First-principles data

* Y2PtP2S (P1): r²SCAN+rVV10 formation energy per atom -1.6 eV per atom
* Zn2TiMoN4 (I4/mmm): r2SCAN formation energy per atom -0.5 eV per atom
* Cs3Ag3Bi2 (Cmce): r2SCAN formation energy per atom -0.3 eV per atom
* Mn8CuLi3O16 (No. 25): r²SCAN+U formation energy per atom -2.0 eV per atom
* YFeO6As (No. 2): r²SCAN+U+rVV10 formation energy per atom -2.1 eV per atom
* Mn6NaN9 (No. 189): r2SCAN formation energy per atom -0.1 eV per atom
* Cu5Ag4O10 (No. 2): r2SCAN formation energy per atom -0.5 eV per atom
* InYBa3Sb4 (No. 2): r2SCAN formation energy per atom -1.1 eV per atom
* BeHgSe2 (No. 29): r²SCAN+rVV10 formation energy per atom -0.6 eV per atom
* SnAl2As2 (No. 14): r²SCAN+rVV10 formation energy per atom -0.4 eV per atom
* Ru3As2 (No. 6): r²SCAN+rVV10 formation energy per atom -0.2 eV per atom
* BiMn4As2 (No. 166): r2SCAN formation energy per atom -0.3 eV per atom